Calculated properties

(10-11)-oriented Au4Ca3 surface (R-3, no. 148), half a plane of Au termination above Ca, Au and Au / r²SCAN / surface energy per unit area 0.84 J m-2